Simulation summary

Crystal, Symmetry, Theory, Result
CuIr3, Cmmm, r²SCAN, density of states within about 0.2 eV of the Fermi energy 1.458 states/eV per atom; mean magnitude of the group velocity on the Fermi surface 3.343 10⁵ m/s
Cd2HgZnSe3S, Pmm2, HSE06, maximum phonon frequency at Γ (simulation cell) 264.3 1/cm; mixing energy relative to Cd2HgZnSe4 and Cd2HgZnS4 in the Pmm2 structure 3.137 meV per atom
As3AlN3P, P3m1, SOGGA, mean atomic volume 16.5 Å³ per atom
Nb2W4Mo3, P-3m1, r²SCAN, unit-cell parameter a 4.508 Å; unit-cell edge length c 8.289 Å; crystallographic density Dx 13.76 g/cm3; average nearest-neighbor distance ⟨dNN⟩ 2.740 Å